DFT results

Cu2CdSnSTe3 (No. 8)
functional: rev-vdW-DF2
average DOS within approximately ±0.4 eV of the Fermi level: 0.137 states/eV per atom

Ta2AlC MAX phase (P63/mmc), +2.4% biaxial strain in the (10-10) plane, other dimensions held
functional: HSE06
calculated band gap E_g: 0.0 eV
measured: unstrained Ta2AlC (211 MAX phase, P63/mmc): band gap = 0 eV (a metal, no gap)